Calculated properties

With r²SCAN, we obtain for Cu3Nb2O8 (P-1) (element: O) an average O 1s screening shift of 1.01 eV.